crystal & space group & method & result \\
\hline
P2Te3O14 & R-3m & r2SCAN+D4 & atomic volume 14 A^3/atom \\
monoclinic ScMoO$_2$ & C2/c, #15 & r2SCAN+U & mass per unit volume 5.14 g cm⁻³; decomposition energy (negative if stable) 277 meV atom⁻¹ \\
monoclinic Ag$_2$Hg$_2$SiSe$_3$S$_2$ & Cc, #9 & r2SCAN meta-GGA & atomic volume 25 A^3/atom \\
tetragonal KLaIn$_2$Pb$_2$(001) surface & I4/mmm, #139 & r2SCAN+rVV10 & WF 2.0 eV \\
δ′-SrSiO3 & P21/c & r2SCAN (on a learned potential's structures, which DFT didn't relax again where its forces were small, with any size correction from that potential's own relaxations) & lowest energy barrier for long-range migration of interstitial Cu 1.05 eV \\
tetragonal Ta$_5$WSb$_2$ & P4/mmm, #123 & r2SCAN meta-GGA & net magnetic moment μ 0.0 Bohr magnetons per atom \\
monoclinic TaWB$_2$ & C2/m, #12 & r2SCAN meta-GGA & modulus of elasticity in shear 212 GPa; Young's modulus E 524 GPa \\
monoclinic Cs$_3$Ta$_{18}$W$_{12}$Sn$_2$Sb$_4$ & C2/m, #12 & r2SCAN+rVV10 & mass per unit volume 13.16 g cm⁻³; decomposition energy (negative if stable) 78 meV atom⁻¹; E$_{coh}$ 7.08 eV/atom; DOS at E$_F$ 0.61 per eV per atom \\
rhombohedral Y$_2$AlCr$_2$F$_{15}$ & R$\bar{3}$, #148 & HSE06 hybrid DFT & computed bandgap energy 5.5 eV \\
KAg23Ni7InF48 & P-1 & r2SCAN+U & computed bandgap energy 0.1 eV \\
Li4CdGe2TeSe6 & Cc & r2SCAN meta-GGA & atomic volume 25 A^3/atom \\
tetragonal Ra$_4$P$_2$S & I$\bar{4}$2d, #122 & r2SCAN+rVV10 & net magnetic moment μ 0.0 Bohr magnetons per atom \\